Calculated properties

Co2Ni2Pt, (001) film, film thickness ca. 8 Å, Miller indices {110} in the underlying tetragonal lattice, Mn substitution at the outermost Co positions by PBEsol => mean nearest-neighbour distance 2.445 Å, thickness between the outermost atoms 7.271 Å, distance from a substituted site to the nearest host atom in the film 2.447 Å